Computed values

| Formula | Symmetry | Case | Functional | Remark | γ_surf [J m⁻²] |
|---|---|---|---|---|---|
| AsSTaZr(10-11) | P3m1, trigonal | - | r2SCAN+rVV10 | - | 2.1 |
| Li6Pd5As | C2/m | (100) surface | r2SCAN | - | 0.9 |
| ordered MgHf0.5Zr1.5N3(10-1) | C2/m, monoclinic | - | PBEsol | - | 1.4 |
| P8Sn3Zn6(100) | P-4m2, tetragonal | - | r2SCAN | - | 0.8 |
| B12Zr(111) | Fm-3m, cubic | - | r2SCAN | - | 3.0 |
| CoFe2Ir(110) | Fm-3m, cubic | - | r2SCAN | - | 2.4 |
| Ga2PdTe4(110) | I4/m, tetragonal | - | r2SCAN | - | 0.4 |
| Co2Fe3Ir3(102) | P4mm, tetragonal | - | r2SCAN | - | 2.7 |
| Mo3B2 | P4/mbm | (211) surface | r2SCAN | - | 2.9 |
| S2TeZn3(310) | Cmc2_1, orthorhombic | - | r2SCAN+rVV10 | - | 0.5 |
| NSc3W(221) | Pm-3m, cubic | - | r2SCAN | - | 1.7 |
| L-FOSb(001) | - | - | r2SCAN | - | 0.2 |
| Ba2Pb(310) | C2/m, monoclinic | - | r2SCAN | - | 0.5 |
| Be7Cu5Ni(10-11) | R3m, rhombohedral | nonmagnetic calculation | r2SCAN | - | 2.3 |
| BeS2Zn(120) | Pna2_1, orthorhombic | - | r2SCAN | - | 0.6 |
| O4RuTi(111) | P2_1/c, monoclinic | - | r2SCAN | - | 0.9 |
| MoO6Sr2Ti(210) | Fm-3m, cubic | - | r2SCAN | - | 1.5 |
| GeSrZn4(21-31) | P-6m2, hexagonal | - | r2SCAN | - | 0.7 |
| AlOs4Si3(3-1-21) | R3, rhombohedral | - | r2SCAN | - | 2.6 |
| perovskite BaHfS3(120) | - | - | r2SCAN+rVV10 | - | 0.8 |
| GeNi2Sr(10-17) | R-3m, rhombohedral | nonmagnetic calculation | r2SCAN | - | 1.2 |
| SeTe2(001) | P2_1/c, monoclinic | - | r2SCAN | - | 0.1 |
| Li8Sb(11-20) | P-3m1, trigonal | - | r2SCAN | - | 0.6 |
| AuHg2(100) | I4/mcm, tetragonal | - | r2SCAN | perhaps lowered by a distortion | 0.4 |